First-principles data

r2SCAN+rVV10 run on monoclinic FeIrSb6 (C2/m) finished: largest sphere-integrated spin magnetic moment = 1.49 μ_B, min E(other magnetic orders) − min E(altermagnetic orders) = -1.2 meV per magnetic atom